First-principles data

- NbV3Mn6 (P4/mmm), (101) surface: r²SCAN surface energy γ 2.11 J/m²
- Cr$_{3}$BC(130) surface (Cmcm, orthorhombic): r²SCAN surface energy γ 2.18 J/m²